{"formula": "Cd8TeSe4S3", "sg": "No. 8", "xc": "HSE12", "theoretical band gap [eV]": 1.84}
{"formula": "CoPt2Cu4", "sg": "No. 71", "case": "(010)-oriented surface, 7.2-Å-thick slab", "xc": "PBEsol", "theoretical band gap [eV]": 0.00}
{"formula": "SrMg2F6", "sg": "No. 162", "xc": "LDA", "theoretical band gap [eV]": 6.97}
{"formula": "CuAg3Zn2Si2Te8", "sg": "No. 5", "xc": "HSE06", "theoretical band gap [eV]": 0.94}
{"formula": "GaAlAsSb", "sg": "No. 25", "case": "(010)-oriented surface, 18.8-Å-thick slab", "xc": "r2SCAN", "theoretical band gap [eV]": 0.85}
{"formula": "SrV2O6", "sg": "C2/m", "case": "(110) surface, 10.0 Å film", "xc": "SCAN+rVV10", "remark": "doubtful: the cells may differ in a second way, such as a distortion that only some of them made, so their differences needn't come from the stated change", "theoretical band gap [eV]": 2.89}
{"formula": "HfTi3Ni4Ga2Bi2", "sg": "C2", "xc": "PBEsol", "remark": "doubtful", "theoretical band gap [eV]": 0.39}
{"formula": "SrMgPd", "sg": "Pnma", "case": "(100) surface, 7.5 Å film", "xc": "HSE06", "theoretical band gap [eV]": 0.00}